H interstitial inside the layer of free-standing monolayer 2H-MoSe2 | rev-vdW-DF2 | preferred charge state when the Fermi level lies at the middle of the band gap: 1 e
NiSi (Pnma), MnP-type structure, axes b < a < c, in tension along [001], other stresses relaxed | r2SCAN | volume change at 14% tensile strain: 3.6 % | volume change at 15% tensile strain: 3.9 % | volume change at 15.3% tensile strain: 4.0 % | volume change at 15.6% tensile strain: 4.0 % | volume change at 16.2% tensile strain: 4.2 % | volume change at 17.5% tensile strain: 4.0 %